## ordered Na0.5Li0.5Ge [Imm2, No. 44]
GGA-PBEsol results
volume per atom: 25.7 Å³/atom

## LaRu3As2 [P6/mmm], -0.8% biaxial strain in the (0001) plane
GGA-PBEsol results
volume per atom: 16.9 Å³/atom

## SnCoFeMn [F-43m, No. 216], at the lattice parameters of MnFeCoGa
GGA-PBEsol results
electronic DOS in a window of about ±0.2 eV centered on the Fermi energy: 0.630 states/eV per atom
mean Fermi velocity ⟨vF⟩: 1.785 10⁵ m/s
near-EF spin polarization: 86.37 %
largest local spin magnetic moment μ_spin: 2.518 Bohr magnetons

## TeCrO6 [Amm2, No. 38]
TPSS results
remark: doubtful: it includes the strain energy of another functional's geometry
formation enthalpy: -1.00 eV per atom

## MgPbSeTe [R3m, No. 160]
GGA-PBEsol results
min. optical phonon freq. at Γ (imag. as negative): 64.10 cm-1

## Cu2ZnSnS4 [I-4], +0.5% uniaxial strain along [001]
AM05 results
theoretical VBM–CBM gap: 0.22 eV

## L12 NiAu3, P = 8 GPa
GGA-PBE results
remark: without LO-TO splitting
highest optical phonon frequency at Γ: 183 cm-1

## WSnO5 [Pm, No. 6]
GGA-PBEsol results
lattice constant a: 3.794 Å
cell length b: 3.778 Å
lattice parameter c: 6.730 Å
D_calc: 6.650 g/cm^3
average nearest-neighbor distance ⟨dNN⟩: 1.898 Å
lattice angle β of the conventional cell: 98.01 deg

## HfZr3N4 [R-3m], -0.75% uniaxial strain along [0001]
AM05 results
electronic DOS in a window of about ±0.2 eV centered on the Fermi energy: 0.289 states/eV per atom

## Cu4PtPdCo2 [P4mm, No. 99]
SevenNet-0 (machine-learned potential) results
arithmetic mean of the Voigt and Reuss shear moduli: 45.32 GPa
Hill-averaged Young's modulus: 123.6 GPa
stiffness matrix element C11: 245.8 GPa
stiffness matrix element C12: 89.74 GPa
stiffness matrix element C13: 131.2 GPa
stiffness matrix element C33: 170.9 GPa

## RuGdGe [Pnma, No. 62]
PBE+U results
formation enthalpy: -0.64 eV per atom

## ordered ZnS0.75Se0.25 [Pm, No. 6]
LDA results
reciprocal of the direction-averaged inverse hole effective mass: 0.398 mₑ

## LuScSi2O7 [C2], -1.6% biaxial strain in the (010) plane
r²SCAN results
theoretical VBM–CBM gap: 5.40 eV

## ordered Ga0.5Al0.5As [Cm, No. 8], +1.6% (100) biaxial strain, out-of-plane dimension fixed
HSE06@PBE results
theoretical min. direct gap: 1.486 eV

## In5P4As [Cm]
AM05 results
theoretical VBM–CBM gap: 0.42 eV

## ScIn2AlN4 [P-42m], on the lattice of ScGa2AlN4
GGA-PBEsol results
theoretical min. direct gap: 2.093 eV